rhombohedral ordered Ga$_{0.75}$Al$_{0.25}$As$_{0.25}$Sb$_{0.75}$ (R3m, no. 160), +3% equibiaxial strain in (0001) by DFT (PBEsol) -> lattice constant a 4.379 Å, lattice constant c 40.98 Å, density 4.951 g/cm³, mean distance to the nearest neighbour 2.601 Å, shortest distance from Ga to its first shell of neighbours 2.473 Å, longest distance from Ga to its first shell of neighbours 2.670 Å
monoclinic Ni$_{3}$Fe$_{2}$Mn (P2/m, no. 10) by DFT (PBEsol) -> net magnetic moment 1.47 μB/atom
trigonal ordered Ga$_{0.875}$Al$_{0.125}$N (P3m1, no. 156) by DFT (PBEsol) -> volume 11.2 Å³/atom
ordered In$_{0.75}$Ga$_{0.25}$Se$_{0.75}$S$_{0.25}$, sheet, strained -2.4% along both in-plane axes by DFT (PBE) -> computed smallest direct gap 1.928 eV
monoclinic ordered PdSe$_{1.5}$S$_{0.5}$ (P2$_{1}$, no. 4), +0.75% equibiaxial strain in (001) by rev-vdW-DF2 -> lattice constant a 5.930 Å, lattice constant b 5.831 Å, lattice constant c 7.139 Å, density 6.483 g/cm³, mean distance to the nearest neighbour 2.378 Å, shortest distance from Se to its first shell of neighbours 2.273 Å
orthorhombic ordered MoS$_{0.5}$Se$_{1.5}$ (Pmn2$_{1}$, no. 31) by HSE06 hybrid DFT -> computed band gap 1.34 eV
hcp silver, -3.6% equibiaxial strain in (0001) by r2SCAN meta-GGA -> density of states within about 0.2 eV of the Fermi level 0.262 states/eV per atom, mean Fermi velocity 14.63 10⁵ m/s, mean in-plane stress, positive in tension -8.651 GPa
orthorhombic AgMo (Cmmm, no. 65), +1.6% equibiaxial strain in (001) by r2SCAN meta-GGA -> computed band gap 0.00 eV